Compound & System & Method & Remark & Zr 3d5/2 core ionization energy (relative to the vacuum level of the surface with no adsorbate, calibrated using one experimental peak) [eV] \\
\hline
hydroxylated monoclinic ZrO2(-111), with 4.5 bridging OH per nm² & surface Zr atom (bonded to 6 O, and to S of the adsorbate; 1.6 Å below the adsorbate-free surface's top heavy atom) beside intact adsorbed PhSH, coverage 0.75 per nm² & r²SCAN ΔSCF on r²SCAN+rVV10 geometries & its lab check passed, but had no case like this; its calibration, in a metal, may not carry over; at best metastable, as a reacted form is lower; less sure for a transition metal in a compound & 185.80 \\